We ran GGA-PBE on the B1 MgO (110) surface (4.5 Å thick) and found that its theoretical minimum direct energy gap is 1.250 eV. In experiments on bulk MgO (Fm-3m), the band gap is 7.8 eV (direct).